Calculated properties

Hg substituting for Si in 4H-SiC (4H polytype, charge 0, spin 1, on the hexagonal site of Si, about Cs symmetry, nucleus: Si with 4 C at 1.85 to 1.89 Å, 1.85 Å from the atom with the most spin, mean of 4 alike) was studied in PBEsol on HSE06 geometries (remark: the isotropic part lacks core polarization), where its isotropic hyperfine interaction with the ²⁹Si nucleus equals 5.92 MHz and its silicon-29 dipolar hyperfine coupling constant (A∥ − A_iso)/2 equals -0.16 MHz. Al on Si's site next to N on O's site in HfSiO4 [I41/amd] (charge +1, spin 1/2, about C1 symmetry, nucleus: Si with 4 O at 1.60 to 1.75 Å, 2.55 Å from the atom with the most spin) was studied in DFT-HSE06 (remark: this charge is never the stable one; the isotropic part lacks core polarization), where its isotropic hyperfine interaction with the ²⁹Si nucleus equals -25.1 MHz and its silicon-29 dipolar hyperfine coupling constant (A∥ − A_iso)/2 equals -3.16 MHz. A substitutional Au dopant paired with Fe at an interstitial site in Si (charge -1, spin 2, about Cs symmetry, nucleus: Si with 4 Si at 2.33 to 2.36 Å, 4.74 Å from the atom with the most spin, mean of 2 alike) was studied in PBEsol on HSE06 geometries (remark: the ground state is unsure; another electronic state than HSE06's; not a gapped ground state in this method; the isotropic part lacks core polarization), where its isotropic hyperfine interaction with the ²⁹Si nucleus equals -12.1 MHz and its silicon-29 dipolar hyperfine coupling constant (A∥ − A_iso)/2 equals -1.63 MHz. Ge substituting for Si paired with P substituting for Si in beta-Si3N4 (charge 0, spin 1/2, about C1 symmetry, nucleus: Si with 4 N at 1.72 to 1.74 Å, 5.93 Å from the atom with the most spin) was studied in DFT-HSE06 (remark: this charge is never the stable one; the isotropic part lacks core polarization), where its isotropic hyperfine interaction with the ²⁹Si nucleus equals -25.6 MHz and its silicon-29 dipolar hyperfine coupling constant (A∥ − A_iso)/2 equals -1.39 MHz. Within DD-PBE0 on HSE06 geometries, Mg on Si's site next to interstitial Li in alpha-quartz SiO2 [P3221] (charge +1, spin 1, about C2 symmetry, nucleus: Si with 4 O at 1.60 to 1.64 Å, 3.3 Å from the atom with the most spin, mean of 2 alike) (remark: the ground state is unsure; the isotropic part lacks core polarization) is found to have an isotropic hyperfine interaction with the ²⁹Si nucleus of 0.53 MHz and a silicon-29 dipolar hyperfine coupling constant (A∥ − A_iso)/2 of -0.26 MHz. Within PBEsol on HSE06 geometries, Ni substituting for Si in sinoite (Si2N2O) (charge -1, spin 3/2, about C1 symmetry, nucleus: Si with 1 O at 1.59 Å and 3 N at 1.73 to 1.74 Å, 3.15 Å from the atom with the most spin) (remark: the isotropic part lacks core polarization) is found to have an isotropic hyperfine interaction with the ²⁹Si nucleus of -6.32 MHz and a silicon-29 dipolar hyperfine coupling constant (A∥ − A_iso)/2 of -1.03 MHz.